MoW$_{3}$N$_{4}$ (Amm2, no. 38); mBEEF; density of states within about 0.2 eV of the Fermi energy 0.491 states/eV per atom
BaMgZnGa2 (I-4m2), +2% uniaxial strain along [110], other dimensions held; LDA; density of states within about 0.2 eV of the Fermi energy 0.468 states/eV per atom
NbNiPt (C2/c, no. 15), (001) plane strained biaxially by +4.5%; HSEsol; density of states within about 0.2 eV of the Fermi energy 0.506 states/eV per atom; strain energy per atom 75.68 meV per atom; average in-plane stress (tensile positive) 17.41 GPa
Rh$_{2}$CuAl$_{3}$ (P4/mmm, no. 123); vdW-DF3-opt1; density of states within about 0.2 eV of the Fermi energy 0.233 states/eV per atom
Ti2S (P63/mmc); r2SCAN; density of states within about 0.2 eV of the Fermi energy 0.691 states/eV per atom; free-carrier plasma energy averaged over all directions 1.956 eV; ħω_p,ab 1.929 eV; Drude ħω_p (c-axis component) 2.009 eV; bulk resistivity × MFP, directional mean 27.41 10⁻¹⁶ Ω m²; in-plane ρ$_{0}$ × λ (⊥ c) 26.28 10⁻¹⁶ Ω m²
Nb3Zn2In (P4/mmm); r²SCAN+SOC; density of states within about 0.2 eV of the Fermi energy 0.463 states/eV per atom
In$_{3}$NAs$_{2}$ (P3m1, no. 156), (10$\bar{1}$0) plane strained biaxially by +1%; r2SCAN; density of states within about 0.2 eV of the Fermi energy 0.111 states/eV per atom; strain energy per atom 1.642 meV per atom; average in-plane stress (tensile positive) 1.114 GPa
MgSnS$_{2}$ (R$\bar{3}$m, no. 166), external pressure of 2 GPa; LDA; density of states within about 0.2 eV of the Fermi energy 0.041 states/eV per atom